DFT results

| Formula | Space group | Case | Method | Remark | Result |
|---|---|---|---|---|---|
| hexagonal GaNb4C3 | P63/mmc, hexagonal | (10-12) facet | r2SCAN | - | electron work function 3.5 eV |
| rhombohedral NiTa3H4 | R3c, rhombohedral | - | r2SCAN | - | net spin moment 0.0 μB/atom |
| CaRuO5 | P21/c | - | r2SCAN | the magnetic order is undecided | net spin moment 0.1 μB/atom |
| orthorhombic Mn2CoZnMgLiO8 | Pmn21, orthorhombic | - | r2SCAN+U | - | shear modulus 80 GPa; Young's modulus E 206 GPa |
| RuAl3 | P42/mnm | - | r2SCAN | - | volume 17 Å3/atom |
| VWCr2 | Fm-3m | - | r2SCAN | - | max. atomic moment 1.13 Bohr magnetons; magnetic polarization J 0.15 T; absolute value of the spin polarization at EF 35 % |
| tetragonal TiGeMoO6 | P42nm, tetragonal | - | r2SCAN+U | - | max. atomic moment 1.10 Bohr magnetons; magnetic polarization J 0.00 T; energy by which FM order is favored over the best competing order -16 meV per magnetic atom |
| orthorhombic Ag2GeO3 | Pnma, orthorhombic | treated as non-magnetic | r2SCAN+rVV10 | - | volume 14 Å3/atom |
| WC-type TaAs | - | - | r2SCAN+rVV10 | - | net spin moment 0.0 μB/atom |
| monoclinic ZrBaSe3 | C2/m, monoclinic | treated as non-magnetic | r2SCANh | - | formation energy per atom -2.0 eV per atom |
| orthorhombic Cr8B | Cmcm, orthorhombic | - | r2SCAN | - | density 6.50 g/cm^3; energy relative to competing phases 100 meV per atom; atomization energy per atom 3.78 eV per atom; DOS at the Fermi level 0.10 per eV per atom |
| pyrophanite (TiMnO3) | R-3, rhombohedral | - | r2SCAN+U | - | net spin moment 0.0 μB/atom |
| monoclinic TaMgLaCaO6 | Pc, monoclinic | start: HSE06 | G₀W₀@HSE06 | - | minimum direct G0W0 band gap (HSE06 starting point) 6.99 eV; excess of the smallest direct quasiparticle bandgap over the fundamental one in one-shot GW from HSE06 0.04 eV |
| tetragonal CoMo2B2 | P4/mbm, tetragonal | - | r2SCAN | the magnetic order is undecided | net spin moment 0.0 μB/atom |
| MnRu4 | R-3m | - | r2SCAN | - | formation energy per atom 0.0 eV per atom |
| PbBi2MgO8 | P-421m | - | HSE06 | - | calculated Eg 0.7 eV |
| orthorhombic Al2GaScO6 | Pna21, orthorhombic | - | G₀W₀@r2SCAN, before the exciton | - | calculated fundamental gap from G0W0 without electron–hole interaction 7.00 eV |
| orthorhombic MnSr2O3 | Immm, orthorhombic | - | r2SCAN | the magnetic order is undecided | max. atomic moment 3.02 Bohr magnetons; magnetic polarization J 0.46 T; absolute value of the spin polarization at EF 6 %; energy by which FM order is favored over the best competing order 0.0 meV per magnetic atom |
| rhombohedral Ru3Fe2Mo | R-3m, rhombohedral | - | r2SCAN | - | spin-spiral energy gain over the lowest collinear state 0.0 meV per magnetic atom; spin-spiral rotation angle per unit length 0 ° per nm; angular deviation δθ from collinearity for the nearest twisted spin pair in the magnetic spiral 0.00 deg |
| monoclinic Cu3BiCs2F11 | Cm, monoclinic | - | r2SCAN+U | - | shear modulus 15 GPa; Young's modulus E 40 GPa |
| tetragonal Ga4PdMn | I4/mmm, tetragonal | - | r2SCAN | - | volume 17 Å3/atom |
| hexagonal NiZr3Sc3Sb2 | P-62m, hexagonal | - | PBEsol | - | formation energy per atom -0.6 eV per atom |
| orthorhombic Nb4B3C2 | Cmcm, orthorhombic | - | r2SCAN | - | bulk elastic modulus 295 GPa |
| Mg2Zn2SiN4 | P-1 | - | r2SCAN | - | volume 11 Å3/atom |